## the aqueous cleavage of the Si-O bond of Si(CH3)(OH)2-OSiH3 (a cluster model of a low-k organosilicate) by H3PO4, 1 further explicit water, etchant at 1 mol/L, associative path
ωB97M-V/SMD//B3LYP-D4 results
remark: this method missed its lab check
gas-phase electronic part of the Gibbs energy barrier at 25 °C: 52.5 kJ/mol
continuum solvation part of the Gibbs energy barrier at 25 °C: -19.1 kJ/mol
zero-point part of the Gibbs energy barrier at 25 °C: 5.2 kJ/mol
thermal enthalpy part of the Gibbs energy barrier at 25 °C: -0.9 kJ/mol
entropic (-TΔS) part of the Gibbs energy barrier at 25 °C: 52.9 kJ/mol

## aqueous Ti–N bond cleavage by HF and H3O⁺ in the Ti(OH)3-NHTi(OH)3 cluster model of an oxidized titanium nitride surface, 1 M pre-complexed etchant, +3 explicit H2O, new metal-ligand bond forms first
ωB97M-V/SMD//B3LYP-D4 results
remark: this method missed its lab check; the metal has fewer neighbors than in many solids, so may react far more easily than its film; the metal may hold too few waters; ωB97M-V's barriers on metals are below measured ones; forms with a further bridge, which can be much lower, were left out
gas-phase electronic part of the Gibbs energy barrier at 25 °C: 92.6 kJ/mol
continuum solvation part of the Gibbs energy barrier at 25 °C: -45.6 kJ/mol
zero-point part of the Gibbs energy barrier at 25 °C: -5.2 kJ/mol
thermal enthalpy part of the Gibbs energy barrier at 25 °C: -4.1 kJ/mol
entropic (-TΔS) part of the Gibbs energy barrier at 25 °C: 9.2 kJ/mol

## Al–Sb bond cleavage in Al(OH)2(H2O)-SbH2 (a cluster model of AlSb) by HCl in aqueous solution, 1 M pre-complexed etchant, +3 explicit H2O, new metal-ligand bond forms first
ωB97M-V/SMD//B3LYP-D4 results
remark: this method missed its lab check; the metal has fewer neighbors than in many solids, so may react far more easily than its film; the metal may hold too few waters; ωB97M-V's barriers on metals are below measured ones
gas-phase electronic part of the Gibbs energy barrier at 25 °C: 43.0 kJ/mol
continuum solvation part of the Gibbs energy barrier at 25 °C: -9.9 kJ/mol
zero-point part of the Gibbs energy barrier at 25 °C: -1.3 kJ/mol
thermal enthalpy part of the Gibbs energy barrier at 25 °C: -1.5 kJ/mol
entropic (-TΔS) part of the Gibbs energy barrier at 25 °C: 3.7 kJ/mol

## acid hydrolysis of the Si–O bond in the SiO2 cluster model Si(OH)2F-OSi(OH)3 by aqueous H3O⁺, 6 additional explicit water molecules, 1 M etchant, associative mechanism
ωB97M-V/SMD//B3LYP-D4 results
remark: this method missed its lab check; probably too high, as the hydronium must stay beside the bond
gas-phase electronic part of the Gibbs energy barrier at 25 °C: -51.0 kJ/mol
continuum solvation part of the Gibbs energy barrier at 25 °C: 25.9 kJ/mol
zero-point part of the Gibbs energy barrier at 25 °C: 16.6 kJ/mol
thermal enthalpy part of the Gibbs energy barrier at 25 °C: -6.1 kJ/mol
entropic (-TΔS) part of the Gibbs energy barrier at 25 °C: 70.1 kJ/mol